formula & space group & case & theory & remark & result & experimental value \\
\hline
HgTe & Pnma & - & r²SCAN+rVV10 & - & volumetric mass density 8.42 g/cm^3; E_coh 1.71 eV/atom & HgTe (F-43m): density = 8.079 g/cm³ (single crystal, 290 K), cohesive energy = 1.6 eV per atom (298 K) \\
FeAlO4H2 & Fdd2 & - & r2SCAN meta-GGA & - & volumetric mass density 4.06 g/cm^3; ΔE vs. competing phases 53 meV per atom; E_coh 4.96 eV/atom & - \\
Ti2CdC & P63/mmc & - & r2SCAN meta-GGA & - & volumetric mass density 6.13 g/cm^3; E_coh 5.14 eV/atom; density of states at the Fermi level 0.46 per eV per atom & - \\
Zr2PdNaF11 & C2/m & - & GGA-PBE & - & enthalpy of formation -3.10 eV/atom & - \\
tetragonal potassium tetrafluoroaluminate & P4/mbm & - & GGA-PBE & - & calculated E_gap 6.92 eV & - \\
C2H6O4N2S & C2 & no spin & r²SCAN+D4 & - & volume 10.0 Å3/atom & - \\
AlMgLa & Imma & (110) slab & r2SCAN meta-GGA & - & surface energy 1.04 J m⁻² & - \\
NaBrF2 & C2/m & - & r2SCAN meta-GGA & - & volume 17.2 Å3/atom & - \\
TlCs2F5 & P4/mmm & - & HSE06 hybrid DFT & - & calculated minimum direct band gap 5.13 eV; volumetric mass density 4.62 g/cm^3; ΔE vs. competing phases -5 meV per atom & - \\
Cs3AsCl6 & R-3c & - & r²SCAN+rVV10 & - & volume 36.5 Å3/atom & - \\
BaMn2Ge2 & I4/mmm & - & r²SCAN+rVV10 & - & volume 21.6 Å3/atom & - \\
In2BeO4 & Fd-3m & - & GGA-PBE & - & enthalpy of formation -1.62 eV/atom & - \\
In2Rh3Y & P-3m1 & - & r2SCAN meta-GGA & - & volume 17.5 Å3/atom & - \\
Lu3NS3 & P6_3/m & - & r2SCAN meta-GGA & - & enthalpy of formation -2.12 eV/atom & - \\
RbMnO2 & P-62c & - & r2SCAN meta-GGA & the magnetic order is undecided & magnetic moment per atom 1.00 μB/atom & - \\
NbCoBe4 & P6/mmm & - & r2SCAN meta-GGA & - & volume 10.0 Å3/atom & - \\